Simulation summary

RPBE ΔSCF on r²SCAN+rVV10 geometries run on bare Rh(111) surface, surface Rh atom (bonded to 9 Rh, and to S of the adsorbate; 0.1 Å above the adsorbate-free surface's top heavy atom; one of 2 alike) beside reacted MeSH (split into CH3S (on Rh) and H (on Rh)), coverage 1.01 per nm² (remark: its lab check passed, but had no case like this; other products may be lower) finished: Rh 3d5/2 core-level binding energy (CLBE, Fermi-level reference, aligned to one measured peak) = 307.05 eV, Rh 3d5/2 binding energy shift relative to the substrate peak = -0.17 eV